We ran r2SCAN+rVV10 on the N$_{\mathrm{i}}$ defect in orthorhombic Sb$_{2}$S$_{3}$ (remark: the spin is unsure; a lower state may be missing) and found that its local moment on the N atom (charge +4, in its PAW sphere) is 0.20 μB and its local moment on the N atom (charge 0, in its PAW sphere) is 0.21 μB.